Simulation summary

Crystal	Space group	Functional	Result
GeSb2Se4	R-3m, no. 166	r2SCAN+rVV10	largest principal effective mass of holes 0.31 m₀; vertical energy spacing from the valence band edge to the next band below 1.40 eV; minimum interband spacing to the next-higher band over near-edge electron states 0.54 eV; minimum energy spacing between the highest and second-highest valence bands near the band edge 1.06 eV; energy of the lowest opposite-spin conduction state above the conduction band minimum 0.00 eV; depth of the highest opposite-spin valence state below the valence band maximum 0.00 eV
Ag3GaTe2I2	P-4m2, no. 115	r2SCAN+rVV10	largest principal effective mass of holes 1.35 m₀; vertical energy spacing from the valence band edge to the next band below 0.00 eV; minimum interband spacing to the next-higher band over near-edge electron states 1.31 eV; minimum energy spacing between the highest and second-highest valence bands near the band edge 0.00 eV
GeP2	P-421m	r2SCAN+rVV10	largest principal effective mass of holes 0.69 m₀; vertical energy spacing from the valence band edge to the next band below 0.14 eV; minimum interband spacing to the next-higher band over near-edge electron states 0.92 eV; minimum energy spacing between the highest and second-highest valence bands near the band edge 0.00 eV; electron DOS effective mass m*_DOS (limited) 0.78 m₀
Sr2CdP2	Pmmn	r²SCAN	largest principal effective mass of holes 1.58 m₀; vertical energy spacing from the valence band edge to the next band below 0.35 eV; minimum interband spacing to the next-higher band over near-edge electron states 0.50 eV; minimum energy spacing between the highest and second-highest valence bands near the band edge 0.28 eV; energy of the lowest opposite-spin conduction state above the conduction band minimum 0.00 eV; depth of the highest opposite-spin valence state below the valence band maximum 0.00 eV
LaI5	P21/m, no. 11	r2SCAN+rVV10	largest principal effective mass of holes 3.65 m₀; vertical energy spacing from the valence band edge to the next band below 0.41 eV; minimum interband spacing to the next-higher band over near-edge electron states 1.11 eV; minimum energy spacing between the highest and second-highest valence bands near the band edge 0.21 eV; energy of the lowest opposite-spin conduction state above the conduction band minimum 0.00 eV; depth of the highest opposite-spin valence state below the valence band maximum 0.00 eV
FeN	F-43m	r²SCAN	largest principal effective mass of holes 0.68 m₀; vertical energy spacing from the valence band edge to the next band below 0.82 eV; minimum interband spacing to the next-higher band over near-edge electron states 0.77 eV; minimum energy spacing between the highest and second-highest valence bands near the band edge 0.60 eV; energy of the lowest opposite-spin conduction state above the conduction band minimum 0.00 eV; depth of the highest opposite-spin valence state below the valence band maximum 0.00 eV
LiScNiSn	F-43m, no. 216	r2SCAN+rVV10	largest principal effective mass of holes 0.41 m₀; vertical energy spacing from the valence band edge to the next band below 0.83 eV; minimum interband spacing to the next-higher band over near-edge electron states 1.43 eV; minimum energy spacing between the highest and second-highest valence bands near the band edge 0.25 eV; complexity factor Nv*K* for electrons 12.2
Ge2SiTe3	P3m1	r²SCAN	largest principal effective mass of holes 0.21 m₀; m*_DOS,h 0.80 m₀; vertical energy spacing from the valence band edge to the next band below 0.91 eV; minimum energy spacing between the highest and second-highest valence bands near the band edge 0.41 eV; complexity factor Nv*K* for electrons 7.3